{"formula": "interstitial Ru in amorphous Si2N2O", "case": "charge state +2, EF at midgap, averaged over the lowest-energy site of each cell", "xc": "DD-PBE0 on r2SCAN geometries", "remark": "not checked against measurements; a learned potential made the glass; the guest binds to a flaw of the glass in some cells", "E_sol (ref. free Ru atom) [eV]": -0.82}
{"formula": "amorphous SiBCN containing 8 atomic percent hydrogen (modeled as Si28B24N54C8H10)", "case": "one N2 molecule, min.-energy site, 1 cell, d(center–nearest atom) = 2.71 Å in pristine glass, min. contact d(N···H) = 2.45 Å", "xc": "r2SCAN+rVV10", "remark": "not checked against measurements; the glass is a bond-switching model; for the intact gas, which may also react with the glass", "incorporation energy relative to the isolated gas species (negative if bound) [eV]": -0.21, "ZPE correction to E_sol [eV]": 0.04}
{"formula": "amorphous Si4O5N2", "case": "one CO2 molecule, at one cell's lowest site, centred 2.55 Å from the nearest atom of the undisturbed glass, closest contact C to O 2.62 Å", "xc": "r2SCAN on r2SCAN+rVV10 geometries", "remark": "not checked against measurements; a learned potential made the glass; for the intact gas, which may also react with the glass", "incorporation energy relative to the isolated gas species (negative if bound) [eV]": 0.02}
{"formula": "interstitial Mo in amorphous AlN", "case": "charge state q = 0, lowest-energy site per supercell, averaged over supercells", "xc": "PBEsol on r2SCAN geometries", "remark": "not checked against measurements; a learned potential made the glass; charge or spin leaves the guest in some cells", "E_sol vs. bulk Mo [eV]": 3.52, "E_sol (ref. free Mo atom) [eV]": -3.60}
{"formula": "amorphous SiOCN with 11% H (modelled as Si40O40N18C10H14)", "case": "one HF molecule, at one cell's lowest site, centred 2.15 Å from the nearest atom of the undisturbed glass, closest contact H to O 1.58 Å", "xc": "PBE0-D3(BJ) on r2SCAN+rVV10 geometries", "remark": "not checked against measurements; the glass is a bond-switching model; for the intact gas, which may also react with the glass", "incorporation energy relative to the isolated gas species (negative if bound) [eV]": -0.58}
{"formula": "Pd", "sg": "Fm-3m", "case": "S bound to a monovacancy, S neighboring 8 Pd, incl. vacancy formation, μ_S from H2S with H2 as product", "xc": "RPBE on rescaled r2SCAN geometries", "remark": "not checked against measurements; run without spin, though r2SCAN would give the crystal moments", "solution energy without ZPE correction [eV]": 0.51, "ZPE-corrected solution energy (ZPE from r2SCAN) [eV]": 0.41}
{"formula": "extra Ir atom in FSG dielectric (SiOF) (7% F)", "case": "charge state -1, EF at midgap, averaged over the lowest-energy site of each cell", "xc": "HSE06 on r2SCAN geometries", "remark": "not checked against measurements; the glass is a bond-switching model", "E_sol (ref. free Ir atom) [eV]": -0.11}
{"formula": "FSG (SiOF) with 7 at.% F (modeled as Si36F8O68)", "case": "one Kr atom, min.-energy site, 1 cell, d(center–nearest atom) = 2.99 Å in pristine glass, min. contact d(Kr···F) = 3.12 Å", "xc": "r2SCAN on r2SCAN+rVV10 geometries", "remark": "not checked against measurements; the glass is a bond-switching model", "incorporation energy relative to the isolated gas species (negative if bound) [eV]": -0.02}
{"formula": "an extra W atom in amorphous TaN", "case": "relaxed from the largest voids, mean over sites", "xc": "RPBE on r2SCAN geometries", "remark": "not checked against measurements; a learned potential made the glass; the glass settled further at some sites", "E_sol vs. bulk W [eV]": 1.35}
{"formula": "densified a-SiO2", "case": "one triplet O2 molecule, most stable site in a single supercell, center 2.8 Å from the nearest unperturbed host atom, shortest guest–host distance d(O–O) = 2.69 Å", "xc": "r2SCAN+rVV10", "remark": "not checked against measurements; the glass is a bond-switching model; the search can miss sites where the gas takes an electron or reacts", "incorporation energy relative to the isolated gas species (negative if bound) [eV]": -0.12, "ZPE correction to E_sol [eV]": 0.04}
{"formula": "ZrB2", "sg": "P6/mmm", "case": "hydrogen trapped by the boron vacancy, H coordination: 1 B, incl. E_f(V_B) vs. elemental B, H source: H2 gas", "xc": "PBEsol on rescaled r2SCAN geometries", "remark": "not checked against measurements", "solution energy without ZPE correction [eV]": 2.73, "ZPE-corrected solution energy (ZPE from r2SCAN) [eV]": 2.79}
{"formula": "an extra Mg atom in amorphous MgAl2O4", "case": "charge 0, mean over cells' lowest sites", "xc": "PBEsol on r2SCAN geometries", "remark": "not checked against measurements; a learned potential made the glass; charge or spin leaves the guest in some cells", "E_sol vs. bulk Mg [eV]": 0.70, "E_sol (ref. free Mg atom) [eV]": -1.02}
{"formula": "TiAl3", "sg": "I4/mmm", "case": "Fe on Al's site, the lowest of the inequivalent sites", "xc": "RPBE on r2SCAN geometries", "remark": "not checked against measurements", "E_sol(Fe), μ_Fe = E_bulk(Fe), μ_Al = E_bulk(Al) [eV]": 1.04}
{"formula": "MoSi2", "sg": "I4/mmm", "case": "interstitial Au", "xc": "RPBE on r2SCAN geometries", "remark": "not checked against measurements; may not be converged with the cell's size", "impurity formation energy of Au with μ_Au = E_bulk(Au) [eV]": 5.63}
{"formula": "interstitial Bi in amorphous SiO2", "case": "charge state q = 0, lowest-energy site per supercell, averaged over supercells", "xc": "r2SCAN+rVV10 on r2SCAN geometries", "remark": "not checked against measurements; a learned potential made the glass", "E_sol vs. bulk Bi [eV]": 2.20, "E_sol (ref. free Bi atom) [eV]": -0.35}
{"formula": "Ir", "sg": "Fm-3m", "case": "substitutional hafnium impurity", "xc": "optB86b-vdW on r2SCAN geometries", "remark": "not checked against measurements", "impurity formation energy of Hf with μ_Hf = E_bulk(Hf) [eV]": -2.55}